Relaxed structures from a DFT study of these cases:
- tetrakis(dimethylamido)hafnium adsorbed on a full inhibitor layer of butyl(dimethylamino)dimethylsilane (bound by SiMe2(nBu)(NMe2) → SiC8H20N* + ½ H2; 1.9 per nm²) on bare Ru(0001)
- the reaction Hf(NMe2)4 → C8H23HfN4* + H* (by C-H scission; Hf(NMe2)4 = tetrakis(dimethylamido)hafnium) at a full inhibitor layer of butyl(dimethylamino)dimethylsilane (bound by SiMe2(nBu)(NMe2) → SiC8H20N* + ½ H2; 1.9 per nm²) on bare Ru(0001)
- the reaction [C8H20NSi]* + Hf(NMe2)4 → NMe2* + [C8H20NSi]Hf(NMe2)3* (Hf(NMe2)4 = tetrakis(dimethylamido)hafnium) at a full inhibitor layer of butyl(dimethylamino)dimethylsilane (bound by SiMe2(nBu)(NMe2) → SiC8H20N* + ½ H2; 1.9 per nm²) on bare Ru(0001)
- tetrakis(dimethylamido)hafnium adsorbed on a full inhibitor layer of butyl(dimethylamino)dimethylsilane (bound by SiMe2(nBu)(NMe2) → SiC8H20N* + ½ H2; 1.9 per nm²), less one molecule per cell, on bare Ru(0001)
- the reaction Hf(NMe2)4 → C8H23HfN4* + H* (by C-H scission; Hf(NMe2)4 = tetrakis(dimethylamido)hafnium) at a full inhibitor layer of butyl(dimethylamino)dimethylsilane (bound by SiMe2(nBu)(NMe2) → SiC8H20N* + ½ H2; 1.9 per nm²), less one molecule per cell, on bare Ru(0001)
- the reaction [C8H20NSi]* + Hf(NMe2)4 → NMe2* + [C8H20NSi]Hf(NMe2)3* (Hf(NMe2)4 = tetrakis(dimethylamido)hafnium) at a full inhibitor layer of butyl(dimethylamino)dimethylsilane (bound by SiMe2(nBu)(NMe2) → SiC8H20N* + ½ H2; 1.9 per nm²), less one molecule per cell, on bare Ru(0001)

They can include metastable forms and reference structures, such as a clean host or a free molecule. Learned potentials proposed many of the starting structures, and made any amorphous part.

A slab (C32H84HfN7Ru100Si3), relaxed in r2SCAN+rVV10 with the first 50 atoms held:
227
Lattice="13.485 0 0 -6.7425 11.6784 0 0 0 30" pbc="T T F"
Ru 0 1.557 6
Ru 2.697 1.557 6
Ru 5.394 1.557 6
Ru 8.091 1.557 6
Ru 10.788 1.557 6
Ru -1.349 3.893 6
Ru 1.348 3.893 6
Ru 4.045 3.893 6
Ru 6.742 3.893 6
Ru 9.439 3.893 6
Ru -2.697 6.229 6
Ru 0 6.229 6
Ru 2.697 6.229 6
Ru 5.394 6.229 6
Ru 8.091 6.229 6
Ru -4.046 8.564 6
Ru -1.349 8.564 6
Ru 1.348 8.564 6
Ru 4.045 8.564 6
Ru 6.742 8.564 6
Ru -5.394 10.9 6
Ru -2.697 10.9 6
Ru 0 10.9 6
Ru 2.697 10.9 6
Ru 5.394 10.9 6
Ru 1.348 0.779 8.126
Ru 4.045 0.779 8.126
Ru 6.742 0.779 8.126
Ru 9.439 0.779 8.126
Ru 12.136 0.779 8.126
Ru 0 3.114 8.126
Ru 2.697 3.114 8.126
Ru 5.394 3.114 8.126
Ru 8.091 3.114 8.126
Ru 10.788 3.114 8.126
Ru -1.349 5.45 8.126
Ru 1.348 5.45 8.126
Ru 4.045 5.45 8.126
Ru 6.742 5.45 8.126
Ru 9.439 5.45 8.126
Ru -2.697 7.786 8.126
Ru 0 7.786 8.126
Ru 2.697 7.786 8.126
Ru 5.394 7.786 8.126
Ru 8.091 7.786 8.126
Ru -4.046 10.121 8.126
Ru -1.349 10.121 8.126
Ru 1.348 10.121 8.126
Ru 4.045 10.121 8.126
Ru 6.742 10.121 8.126
Ru 10.794 1.548 10.244
Ru 2.694 1.553 10.242
Ru 5.381 1.563 10.25
Ru 8.099 1.555 10.245
Ru 4.045 3.894 10.225
Ru 9.44 3.895 10.247
Ru -2.7 6.218 10.244
Ru 2.691 6.228 10.249
Ru -4.055 8.558 10.236
Ru -1.336 8.562 10.245
Ru 6.742 8.567 10.244
Ru -0.004 1.554 10.257
Ru -1.346 3.888 10.257
Ru 1.346 3.892 10.252
Ru 6.734 3.902 10.251
Ru -0.001 6.238 10.255
Ru 5.395 6.219 10.257
Ru 8.084 6.224 10.251
Ru 1.34 8.565 10.255
Ru 4.044 8.571 10.255
Ru -5.4 10.905 10.26
Ru -2.681 10.904 10.263
Ru 0.004 10.895 10.257
Ru 2.707 10.893 10.257
Ru 5.392 10.904 10.266
Ru 9.423 0.75 12.276
Ru 1.382 0.788 12.29
Ru 3.986 0.812 12.33
Ru 6.757 0.769 12.313
Ru 0.025 3.132 12.291
Ru 2.703 3.107 12.29
Ru 5.445 3.097 12.346
Ru 8.087 3.096 12.298
Ru 10.789 3.139 12.284
Ru -1.358 5.416 12.291
Ru 1.374 5.424 12.288
Ru 4.014 5.444 12.28
Ru 9.462 5.444 12.289
Ru -2.741 7.786 12.29
Ru 2.707 7.754 12.284
Ru 5.393 7.781 12.277
Ru 8.068 7.796 12.275
Ru -4.056 10.126 12.308
Ru 1.348 10.129 12.296
Ru 6.764 10.106 12.301
Ru 12.136 0.806 12.396
Ru 6.726 5.491 12.395
Ru 0.036 7.762 12.408
Ru -1.381 10.057 12.394
Ru 4.047 10.106 12.376
H -1.387 11.648 13.313
C 6.71 2.668 14.104
C -2.489 9.184 14.067
H 7.828 2.937 14.21
H -2.924 8.108 14.154
H 6.659 1.653 14.543
H -3.318 9.804 14.482
C 3.953 10.04 14.536
H 10.801 2.736 14.575
H 7.497 10.229 14.576
N 12.034 1.011 14.697
H -0.315 2.794 14.729
H 3.695 4.484 14.658
H 0.011 5.535 14.667
N 6.681 5.528 14.708
N -0.062 7.643 14.738
H 9.915 1.199 14.759
H 8.736 4.993 14.824
H -1.627 6.199 14.762
H 8.408 6.731 14.819
H 6.207 7.578 14.793
H 0.636 1.313 14.941
H 4.806 6.501 14.918
H 1.936 6.981 14.881
H 4.027 8.994 14.86
H 2.962 10.395 14.856
H 0.548 10.79 15.035
C 10.813 1.748 15.071
C -0.6 6.321 15.126
H 1.724 8.722 15.093
C -0.309 1.796 15.197
C 8.055 5.765 15.198
C 5.847 6.632 15.219
H 3.858 2.901 15.308
Si 6.025 3.933 15.28
C 1.29 7.751 15.322
Si -1.134 8.983 15.322
Si 5.223 11.021 15.426
C 4.165 3.943 15.495
C 6.949 10.314 15.526
H -0.944 11.332 15.725
C -0.192 10.53 15.803
H 1.668 4.939 15.958
H 6.886 9.311 15.957
H 10.768 1.926 16.155
H -0.585 6.188 16.216
H -5.93 10.93 16.2
H -0.371 1.932 16.288
H 8.086 5.777 16.294
H 5.91 6.695 16.318
H 1.262 7.607 16.414
H 1.771 3.297 16.502
H -3.567 11.671 16.527
H -2.594 7.512 16.72
H 8.376 0.626 16.846
C 2.041 4.323 16.779
C 3.561 4.429 16.811
C -1.919 8.347 16.919
H 7.776 3.451 17.041
C 6.714 3.706 17.026
H 3.842 5.473 17.003
H 4.703 8.469 17.068
H 1.277 9.852 17.243
C 0.436 10.553 17.197
C 4.746 11.326 17.245
H 8.427 8.274 17.303
H 3.668 11.518 17.289
H -2.513 9.143 17.38
H 6.807 0.948 17.538
H 3.737 1.329 17.548
H 6.171 2.902 17.529
C 3.451 0.27 17.553
C 7.658 0.264 17.592
H 11.97 0.579 17.572
H 6.568 4.608 17.63
H 1.418 1.788 17.725
H 3.951 3.853 17.66
H -1.183 8.019 17.66
H 3.296 9.102 17.882
H -2.429 11.355 17.859
H 0.284 4.609 18.032
H 9.095 6.803 18.029
C 4.367 8.906 18.014
H -0.283 10.207 17.951
C 1.371 4.717 18.086
H 7.364 7.146 18.164
C 8.362 7.61 18.167
H 1.588 5.76 18.339
H 6.174 10.039 18.256
C 5.091 10.227 18.254
C 1.346 0.944 18.398
N 2.335 0.049 18.472
H 1.725 4.095 18.914
H 4.116 6.946 18.941
C 8.268 0.313 18.986
H 0.473 0.82 19.025
H 2.381 11.317 19.07
H 8.61 1.319 19.242
C 4.572 7.916 19.153
H 5.638 7.753 19.337
H 4.85 10.571 19.27
N 8.609 8.332 19.389
H 7.537 0.006 19.738
Hf -4.417 10.203 19.952
H -2.017 8.226 20.107
H 4.136 8.296 20.081
H -0.639 9.327 20.231
H 9.369 6.676 20.475
C 8.609 7.465 20.555
H 7.633 6.982 20.71
C -1.605 9.057 20.682
N -2.52 10.182 20.681
H -1.036 11.657 20.986
N -5.771 10.853 21.315
H 4.068 0.472 21.417
H 1.909 1.06 21.43
H 6.47 9.163 21.383
C -1.981 11.304 21.423
H 8.833 8.035 21.47
H -1.399 8.703 21.703
H 5.65 10.688 21.723
H 0.185 1.077 21.784
C 1.107 0.49 21.91
C 6.587 10.132 21.87
H -1.782 11.045 22.473
H 1.325 0.441 22.986
H 6.701 9.965 22.951

A slab (C32H84HfN7Ru100Si3, net moment 0.9 μB), relaxed in r2SCAN+rVV10 with the first 50 atoms held:
227
Lattice="13.485 0 0 -6.7425 11.6784 0 0 0 30" pbc="T T F"
Ru 0 1.557 6
Ru 2.697 1.557 6
Ru 5.394 1.557 6
Ru 8.091 1.557 6
Ru 10.788 1.557 6
Ru -1.349 3.893 6
Ru 1.348 3.893 6
Ru 4.045 3.893 6
Ru 6.742 3.893 6
Ru 9.439 3.893 6
Ru -2.697 6.229 6
Ru 0 6.229 6
Ru 2.697 6.229 6
Ru 5.394 6.229 6
Ru 8.091 6.229 6
Ru -4.046 8.564 6
Ru -1.349 8.564 6
Ru 1.348 8.564 6
Ru 4.045 8.564 6
Ru 6.742 8.564 6
Ru -5.394 10.9 6
Ru -2.697 10.9 6
Ru 0 10.9 6
Ru 2.697 10.9 6
Ru 5.394 10.9 6
Ru 1.348 0.779 8.126
Ru 4.045 0.779 8.126
Ru 6.742 0.779 8.126
Ru 9.439 0.779 8.126
Ru 12.136 0.779 8.126
Ru 0 3.114 8.126
Ru 2.697 3.114 8.126
Ru 5.394 3.114 8.126
Ru 8.091 3.114 8.126
Ru 10.788 3.114 8.126
Ru -1.349 5.45 8.126
Ru 1.348 5.45 8.126
Ru 4.045 5.45 8.126
Ru 6.742 5.45 8.126
Ru 9.439 5.45 8.126
Ru -2.697 7.786 8.126
Ru 0 7.786 8.126
Ru 2.697 7.786 8.126
Ru 5.394 7.786 8.126
Ru 8.091 7.786 8.126
Ru -4.046 10.121 8.126
Ru -1.349 10.121 8.126
Ru 1.348 10.121 8.126
Ru 4.045 10.121 8.126
Ru 6.742 10.121 8.126
Ru 10.793 1.548 10.246
Ru 2.693 1.553 10.242
Ru 8.099 1.557 10.246
Ru 4.045 3.893 10.226
Ru -2.7 6.217 10.243
Ru 2.689 6.229 10.247
Ru 8.084 6.223 10.249
Ru -4.054 8.558 10.235
Ru -1.336 8.561 10.246
Ru 6.742 8.567 10.246
Ru -0.004 1.555 10.257
Ru 5.381 1.565 10.25
Ru -1.346 3.889 10.258
Ru 1.346 3.892 10.252
Ru 6.733 3.901 10.253
Ru 9.439 3.895 10.252
Ru -0.002 6.239 10.255
Ru 5.394 6.22 10.253
Ru 1.34 8.564 10.254
Ru 4.045 8.572 10.254
Ru -5.399 10.905 10.263
Ru -2.681 10.903 10.265
Ru 0.002 10.896 10.257
Ru 2.708 10.895 10.258
Ru 5.393 10.905 10.267
Ru 1.383 0.789 12.29
Ru 3.991 0.811 12.33
Ru 6.755 0.762 12.303
Ru 9.417 0.758 12.278
Ru 0.026 3.134 12.29
Ru 2.705 3.106 12.29
Ru 8.082 3.102 12.309
Ru 10.788 3.137 12.288
Ru -1.359 5.416 12.292
Ru 1.373 5.423 12.288
Ru 4.01 5.442 12.276
Ru 9.462 5.443 12.289
Ru -2.738 7.783 12.291
Ru 2.707 7.753 12.281
Ru 5.391 7.784 12.275
Ru 8.077 7.792 12.271
Ru -4.055 10.126 12.304
Ru 1.347 10.132 12.295
Ru 6.761 10.111 12.309
Ru 12.138 0.811 12.396
Ru 5.446 3.101 12.353
Ru 6.719 5.5 12.387
Ru 0.042 7.758 12.411
Ru -1.384 10.052 12.394
Ru 4.036 10.117 12.367
H -1.393 11.651 13.31
C 6.689 2.753 14.141
C -2.456 9.148 14.085
H 7.814 2.997 14.229
H -2.887 8.072 14.166
H -3.283 9.774 14.487
C 3.862 10.102 14.518
H 7.416 10.095 14.467
H 6.621 1.741 14.576
H 10.935 2.793 14.614
H 3.677 4.411 14.637
H 6.034 7.656 14.645
N 12.078 1.006 14.701
H 0.032 5.523 14.675
N 6.625 5.632 14.686
N -0.03 7.631 14.734
H 9.974 1.305 14.795
H -0.185 2.73 14.754
H -1.605 6.195 14.764
H 4.696 6.504 14.842
H 8.287 6.928 14.757
H 3.902 9.054 14.838
H 2.881 10.487 14.829
H 0.699 1.204 14.907
H 8.701 5.21 14.861
H 1.951 6.928 14.918
H 0.642 10.716 14.956
C 10.902 1.802 15.1
C -0.577 6.314 15.128
C 5.727 6.714 15.129
H 1.773 8.682 15.085
C -0.217 1.722 15.196
C 7.976 5.965 15.184
Si 6.026 4.034 15.312
C 1.318 7.726 15.329
Si -1.087 8.982 15.335
C 6.871 10.219 15.42
Si 5.19 11.009 15.4
H 3.921 2.917 15.45
C 4.165 3.989 15.53
H -0.871 11.352 15.497
C -0.144 10.555 15.707
H 3.118 0.395 15.808
H 6.799 9.232 15.883
H 1.532 4.427 15.977
H -5.974 10.836 16.059
H 10.883 1.968 16.188
H -0.565 6.185 16.218
H 5.785 6.856 16.22
H -0.244 1.836 16.291
H 7.988 6.042 16.276
H 1.277 7.611 16.424
H -4.05 10.386 16.486
H 8.776 0.337 16.563
C -3.628 11.372 16.64
C 3.513 4.572 16.783
H 3.561 5.668 16.755
H 7.289 1.189 16.855
H 2.008 3.045 16.931
C 2.053 4.142 16.898
H -2.456 7.56 16.917
H 4.225 8.539 16.913
H 5.071 1.363 17.006
H 7.854 3.724 17.017
C 6.775 3.896 17.042
C -1.738 8.376 17.001
H -4.65 8.328 17.134
C 0.409 10.743 17.119
C 7.915 0.378 17.237
C 4.847 11.282 17.254
H 1.075 9.914 17.391
H 3.829 11.653 17.392
H -2.221 9.221 17.499
H 12.246 0.417 17.592
H 6.324 3.076 17.602
H 6.594 4.81 17.619
H 4.054 4.276 17.692
H -0.927 8.05 17.661
H -0.41 10.725 17.848
N -2.998 11.633 17.813
C 4.441 1.222 17.89
H 3.741 2.063 17.945
H 7.296 7.861 17.863
C 4.083 8.929 17.927
H 3.061 9.327 17.945
C 1.344 4.725 18.112
H 1.325 5.818 18.07
C 8.376 7.968 18.056
H 6.087 9.716 18.108
H 0.31 4.379 18.182
C 5.055 10.078 18.182
H 8.768 6.956 18.252
H 1.013 0.547 18.704
C 8.364 0.701 18.654
H 8.972 1.608 18.69
H 5.083 1.254 18.772
H 3.445 7.031 18.781
H 5.183 7.305 18.865
C 4.208 7.796 18.936
H 1.854 4.443 19.039
H 2.215 11.564 19.079
N -4.849 8.855 19.16
H 4.933 10.4 19.226
H 7.502 0.853 19.31
Hf -3.688 10.504 19.437
C 0.985 0.857 19.759
H 1.105 1.951 19.772
H 4.104 8.169 19.959
H -0.022 0.624 20.136
H 6.852 8.442 20.238
C 7.944 8.421 20.363
N 2.023 0.189 20.524
H 8.229 7.395 20.64
H -2.594 7.872 20.737
H -0.87 8.277 20.733
N -2.189 9.925 20.651
H -0.219 10.71 20.724
H 5.225 0.237 20.795
C -1.858 8.59 21.102
C -1.228 10.907 21.113
H 8.188 9.071 21.211
C 2.009 0.549 21.919
H 2.157 1.631 22.061
H -1.83 8.531 22.199
H -1.166 10.922 22.211
H 1.052 0.291 22.401
H 2.805 0.027 22.453

A slab (C32H84HfN7Ru100Si3), relaxed in r2SCAN+rVV10 with the first 50 atoms held:
227
Lattice="13.485 0 0 -6.7425 11.6784 0 0 0 30" pbc="T T F"
Ru 0 1.557 6
Ru 2.697 1.557 6
Ru 5.394 1.557 6
Ru 8.091 1.557 6
Ru 10.788 1.557 6
Ru -1.349 3.893 6
Ru 1.348 3.893 6
Ru 4.045 3.893 6
Ru 6.742 3.893 6
Ru 9.439 3.893 6
Ru -2.697 6.229 6
Ru 0 6.229 6
Ru 2.697 6.229 6
Ru 5.394 6.229 6
Ru 8.091 6.229 6
Ru -4.046 8.564 6
Ru -1.349 8.564 6
Ru 1.348 8.564 6
Ru 4.045 8.564 6
Ru 6.742 8.564 6
Ru -5.394 10.9 6
Ru -2.697 10.9 6
Ru 0 10.9 6
Ru 2.697 10.9 6
Ru 5.394 10.9 6
Ru 1.348 0.779 8.126
Ru 4.045 0.779 8.126
Ru 6.742 0.779 8.126
Ru 9.439 0.779 8.126
Ru 12.136 0.779 8.126
Ru 0 3.114 8.126
Ru 2.697 3.114 8.126
Ru 5.394 3.114 8.126
Ru 8.091 3.114 8.126
Ru 10.788 3.114 8.126
Ru -1.349 5.45 8.126
Ru 1.348 5.45 8.126
Ru 4.045 5.45 8.126
Ru 6.742 5.45 8.126
Ru 9.439 5.45 8.126
Ru -2.697 7.786 8.126
Ru 0 7.786 8.126
Ru 2.697 7.786 8.126
Ru 5.394 7.786 8.126
Ru 8.091 7.786 8.126
Ru -4.046 10.121 8.126
Ru -1.349 10.121 8.126
Ru 1.348 10.121 8.126
Ru 4.045 10.121 8.126
Ru 6.742 10.121 8.126
Ru 2.686 1.55 10.249
Ru 6.74 3.894 10.224
Ru 9.443 3.884 10.224
Ru -2.701 6.215 10.232
Ru 2.693 6.23 10.246
Ru 5.395 6.212 10.247
Ru 8.087 6.232 10.248
Ru -4.066 8.568 10.244
Ru -1.33 8.566 10.249
Ru 1.343 8.566 10.249
Ru 4.035 8.565 10.233
Ru -5.388 10.906 10.244
Ru -0.007 10.9 10.237
Ru -0.004 1.557 10.269
Ru 5.398 1.559 10.252
Ru 8.091 1.56 10.263
Ru 10.797 1.571 10.28
Ru -1.355 3.88 10.268
Ru 1.342 3.896 10.253
Ru 4.048 3.892 10.253
Ru -0.003 6.238 10.263
Ru 6.749 8.571 10.252
Ru -2.686 10.891 10.265
Ru 2.696 10.904 10.263
Ru 5.408 10.907 10.264
Ru 6.761 0.747 12.299
Ru 1.307 0.756 12.307
Ru 4.047 0.793 12.319
Ru 9.427 0.777 12.313
Ru 12.125 0.829 12.332
Ru -0.008 3.113 12.328
Ru 2.694 3.108 12.302
Ru 8.044 3.08 12.281
Ru 6.715 5.439 12.274
Ru 9.443 5.393 12.283
Ru -1.319 5.453 12.272
Ru 1.353 5.458 12.285
Ru 4.044 5.472 12.299
Ru 8.089 7.745 12.3
Ru -2.716 7.794 12.268
Ru 2.69 7.755 12.273
Ru 5.387 7.784 12.293
Ru -4.059 10.125 12.305
Ru 4.06 10.138 12.3
Ru 1.322 10.156 12.284
Ru 5.343 3.091 12.374
Ru 0.048 7.786 12.408
Ru -1.386 10.073 12.364
Ru 6.714 10.075 12.361
Ru 10.76 3.146 12.477
C 4.147 2.396 14.035
C 5.584 9.318 14.038
H -2.897 8.122 14.098
H 5.189 8.222 14.126
C -2.445 9.195 14.059
H 4.002 1.259 14.214
H 3.08 2.8 14.196
N 9.932 4.363 14.252
H -2.243 6.026 14.334
H 4.653 9.91 14.295
H 8.202 3.14 14.405
H 0.373 3.871 14.449
H -3.295 9.796 14.47
H 1.458 9.803 14.548
H 7.879 4.891 14.615
H 2.365 8.26 14.582
H 9.188 0.565 14.726
H 3.427 4.953 14.718
C 8.598 4.089 14.819
H 8.442 7.83 14.776
N 0.266 8.054 14.764
H 13.268 0.206 14.922
H 1.551 0.322 14.907
H 1.345 6.268 14.883
C -2.888 5.435 14.999
C 1.506 8.806 15.009
H 6.887 1.493 15.117
H 7.078 6.764 15.144
H 1.293 2.588 15.243
H -0.37 6.078 15.229
H 4.438 6.315 15.175
H 3.262 10.796 15.314
C 0.696 3.486 15.436
H 9.859 6.105 15.443
C 0.483 6.73 15.377
Si -1.184 8.959 15.414
C 0.67 0.097 15.548
Hf 11.2 2.83 15.53
C 7.642 7.627 15.507
C 9.683 0.125 15.606
C 3.996 5.383 15.553
Si 4.862 2.764 15.749
Si 6.523 9.113 15.662
H -2.235 5.088 15.821
H 0.161 11.017 15.796
H -1.544 11.266 15.841
H 8.658 3.948 15.905
H 1.366 4.249 15.857
C 6.537 2.006 16.018
N 5.01 4.469 16.014
N 10.775 0.935 16.06
H 1.699 8.939 16.084
N -5.995 10.461 16.12
C -0.756 10.596 16.21
H 0.624 0.86 16.334
H 7.255 2.775 16.267
N -0.434 3.24 16.298
H 3.274 5.649 16.346
H 8.916 0.01 16.39
H 0.699 6.812 16.454
H 8.12 7.352 16.453
H -2.091 6.896 16.557
H 4.82 7.691 16.707
H 4.32 9.355 16.737
H -3.952 10.48 16.673
H 6.531 1.3 16.843
H 2.676 2.208 16.832
C -1.898 7.928 16.81
H 3.786 0.865 16.869
H 6.274 5.876 16.95
C 5.178 8.7 16.935
C 3.722 1.951 17.019
H -2.848 8.371 17.119
C -4.953 10.337 17.112
H 5.283 11.232 17.07
C 5.707 4.968 17.184
C 11.372 0.404 17.273
N 10.352 3.423 17.357
H 9.025 1.795 17.566
H 6.41 4.227 17.567
H -4.974 9.355 17.588
C -0.004 3.185 17.681
H -1.239 7.926 17.681
C -0.727 10.634 17.744
H 11.97 1.163 17.776
H -1.926 5.114 17.759
H 0.674 2.337 17.87
H -5.068 11.094 17.901
H 10.596 0.074 17.979
H 0.554 4.096 17.952
H 5.014 5.219 18
H 9.821 5.391 17.992
H 1.405 10.525 18
C 9.334 2.696 18.091
C 10.631 4.646 18.087
H 0.614 8.968 18.089
H -0.795 11.673 18.089
H 8.432 3.312 18.25
H 3.079 7.394 18.235
H -1.62 10.147 18.15
H -0.856 3.09 18.351
C 5.542 8.799 18.419
C 0.512 10.019 18.385
C 4.081 2.283 18.471
H 5.167 2.209 18.625
H 6.109 9.718 18.603
H 3.824 3.328 18.679
H 6.21 7.97 18.691
H 9.69 2.41 19.094
H 3.704 9.667 19.103
H 10.74 4.439 19.162
C 3.47 7.535 19.246
H 3.631 0.343 19.274
C 4.322 8.794 19.344
H 2.303 1.482 19.378
C 3.389 1.389 19.496
H 4.053 6.646 19.501
H 2.617 7.578 19.927
C 0.481 10.121 19.904
H 0.399 11.165 20.219
H -0.379 9.586 20.315
H 4.653 8.929 20.379
H 1.383 9.706 20.356
C 3.787 1.718 20.927
H 4.863 1.588 21.071
H 3.547 2.755 21.173
H 3.276 1.078 21.648

A slab (C32H84HfN7Ru100Si3), relaxed in r2SCAN+rVV10 with the first 50 atoms held:
227
Lattice="13.485 0 0 -6.7425 11.6784 0 0 0 30" pbc="T T F"
Ru 0 1.557 6
Ru 2.697 1.557 6
Ru 5.394 1.557 6
Ru 8.091 1.557 6
Ru 10.788 1.557 6
Ru -1.349 3.893 6
Ru 1.348 3.893 6
Ru 4.045 3.893 6
Ru 6.742 3.893 6
Ru 9.439 3.893 6
Ru -2.697 6.229 6
Ru 0 6.229 6
Ru 2.697 6.229 6
Ru 5.394 6.229 6
Ru 8.091 6.229 6
Ru -4.046 8.564 6
Ru -1.349 8.564 6
Ru 1.348 8.564 6
Ru 4.045 8.564 6
Ru 6.742 8.564 6
Ru -5.394 10.9 6
Ru -2.697 10.9 6
Ru 0 10.9 6
Ru 2.697 10.9 6
Ru 5.394 10.9 6
Ru 1.348 0.779 8.126
Ru 4.045 0.779 8.126
Ru 6.742 0.779 8.126
Ru 9.439 0.779 8.126
Ru 12.136 0.779 8.126
Ru 0 3.114 8.126
Ru 2.697 3.114 8.126
Ru 5.394 3.114 8.126
Ru 8.091 3.114 8.126
Ru 10.788 3.114 8.126
Ru -1.349 5.45 8.126
Ru 1.348 5.45 8.126
Ru 4.045 5.45 8.126
Ru 6.742 5.45 8.126
Ru 9.439 5.45 8.126
Ru -2.697 7.786 8.126
Ru 0 7.786 8.126
Ru 2.697 7.786 8.126
Ru 5.394 7.786 8.126
Ru 8.091 7.786 8.126
Ru -4.046 10.121 8.126
Ru -1.349 10.121 8.126
Ru 1.348 10.121 8.126
Ru 4.045 10.121 8.126
Ru 6.742 10.121 8.126
Ru -0.009 1.556 10.231
Ru 2.705 1.564 10.242
Ru 5.381 1.557 10.196
Ru 8.083 1.564 10.249
Ru 10.793 1.567 10.244
Ru -1.351 3.892 10.243
Ru 1.342 3.894 10.241
Ru 2.694 6.23 10.24
Ru -4.052 8.557 10.239
Ru 4.054 8.568 10.249
Ru 0.007 10.897 10.238
Ru 5.396 10.902 10.249
Ru 4.067 3.886 10.259
Ru 6.732 3.889 10.289
Ru 9.449 3.894 10.252
Ru -2.702 6.219 10.254
Ru -0.004 6.239 10.257
Ru 5.392 6.221 10.252
Ru 8.08 6.224 10.273
Ru -1.333 8.563 10.257
Ru 1.343 8.565 10.256
Ru 6.741 8.579 10.253
Ru -5.402 10.902 10.256
Ru -2.674 10.906 10.264
Ru 2.7 10.896 10.253
Ru 9.437 0.732 12.275
Ru 1.38 0.806 12.291
Ru 6.735 0.751 12.324
Ru 12.136 0.781 12.287
Ru 0.026 3.11 12.283
Ru 2.644 3.126 12.293
Ru 8.102 3.118 12.299
Ru -1.353 5.433 12.28
Ru 1.36 5.412 12.27
Ru 4.005 5.455 12.295
Ru 9.441 5.467 12.291
Ru -2.705 7.79 12.325
Ru 2.722 7.787 12.281
Ru 5.379 7.799 12.283
Ru 8.096 7.778 12.277
Ru 1.381 10.137 12.289
Ru 4.03 10.118 12.291
Ru -4.039 10.163 12.273
Ru 3.989 0.759 12.354
Ru 10.792 3.113 12.402
Ru 6.728 5.494 12.415
Ru 0.065 7.767 12.392
Ru -1.36 10.045 12.356
Ru 6.775 10.166 12.387
Ru 5.386 3.146 12.517
C 5.284 1.488 13.734
H 6.368 0.989 14.043
H -2.707 8.127 14.207
C -2.221 9.183 14.155
H 8.425 2.77 14.334
N 10.572 2.962 14.419
H 9.349 1.252 14.493
C 7.114 9.988 14.53
H 2.378 7.285 14.61
H 7.845 9.157 14.619
H -3.02 9.815 14.58
H 11.726 0.384 14.689
H 4.867 1.443 14.744
Si 5.489 4.134 14.667
H 0.734 5.636 14.67
N 6.535 5.642 14.665
H 4.918 7.014 14.657
N 0.319 7.71 14.722
H 0.014 2.047 14.79
C 9.373 2.325 14.796
H 3.191 5.214 14.775
H -0.975 6.062 14.839
H 6.138 9.543 14.773
H 2.007 9.003 14.851
H 10.487 5.018 15.012
H 8.473 6.386 15.001
H 6.521 7.706 14.986
H 8.333 4.629 15.072
C 1.707 7.993 15.126
H 2.736 0.517 15.196
H -1.448 4.21 15.179
C 0.032 6.333 15.15
C 5.877 6.848 15.164
H 0.618 10.783 15.194
H 3.283 3.587 15.328
C 10.96 4.053 15.269
C 7.834 5.556 15.332
C 3.785 4.565 15.432
Si -0.887 8.882 15.414
C 11.737 0.309 15.79
C 0.021 1.99 15.891
H 9.183 2.368 15.886
H 6.987 2.452 15.858
Si -5.97 10.961 16.025
C 2.472 0.035 16.147
C 6.204 3.151 16.138
C 0.109 10.337 16.06
H 4.717 10.965 16.058
H 10.987 1.023 16.153
H 1.029 2.199 16.244
H 0.124 6.221 16.242
H 5.695 6.775 16.248
H 1.842 7.844 16.211
H 5.34 0.198 16.284
N 13.073 0.643 16.349
H -0.666 2.747 16.271
H 10.723 3.826 16.32
H -3.536 10.924 16.33
H 7.719 5.609 16.425
H 5.399 2.571 16.596
H -2.163 7.068 16.579
H 0.901 9.907 16.689
H 8.534 8.298 16.79
H 6.602 3.811 16.915
C 3.697 5.04 16.889
H 3.59 6.131 16.912
C -1.68 8 16.883
C -0.574 11.449 16.857
H 6.887 0.589 16.978
H 2.578 0.769 16.951
H 1.604 4.586 17.092
H -2.461 8.634 17.303
H 6.219 9.322 17.334
H 4.618 4.82 17.442
C 7.177 9.829 17.517
H 2.896 11.489 17.581
H 2.674 3.332 17.693
C 2.529 4.421 17.655
H -0.973 7.773 17.688
C 8.267 8.776 17.742
H 3.145 9.771 17.916
H -1.719 4.565 18.022
H 9.297 6.206 18.069
H -4.307 9.275 18.094
H 9.48 3.513 18.179
H -1.949 10.423 18.182
C -1.072 11.074 18.249
H 6.983 7.178 18.38
C 3.128 10.772 18.373
Hf 12.381 0.87 18.45
H 7.043 10.359 18.475
H 4.555 1.227 18.564
N 11.323 2.581 18.641
H -0.333 3.637 18.605
C 7.877 7.698 18.747
H 9.356 1.857 18.793
C -1.403 3.816 18.761
H -0.304 10.488 18.769
H 1.994 0.017 18.936
C 9.911 2.792 18.887
H 2.2 6.049 19.048
C 8.994 6.693 18.999
N 4.389 11.076 19.029
C 5.318 0.63 19.071
C 2.391 4.972 19.068
H 2.294 10.795 19.088
H 6.192 1.274 19.203
H -3.605 7.185 19.409
H 1.572 4.501 19.616
H 3.309 4.811 19.641
H 8.685 5.915 19.7
H 7.584 8.176 19.69
H 4.735 9.107 19.713
C 1.738 0.554 19.85
N 0.368 1.029 19.827
H -1.521 4.264 19.759
H 9.739 3.187 19.899
H 2.442 1.39 19.952
H 4.937 0.367 20.06
C 4.656 10.133 20.1
H 5.594 10.376 20.602
H -4.832 11.553 20.698
H 3.853 10.143 20.849
C 0.065 1.765 21.047
H -0.969 2.12 21.046
H 0.724 2.636 21.167
H 0.197 1.125 21.93
